With PBEsol+U, we obtain for ErVS4 (I41/amd) a maximum local spin moment of 2.983 Bohr magnetons. With r²SCAN, we obtain for AgGa3P2Se2 (P-4m2) a mean atomic volume of 22.5 Å3/atom. With r²SCAN, we obtain for Pt3PdCoNiSi6 (Pm) a calculated E_g of 0.00 eV. Calculations on MoWB4 (R-3m) (superlattice period 2 + 2) with r²SCAN yield a DOS within ~0.4 eV of E_F of 0.275 states/eV per atom.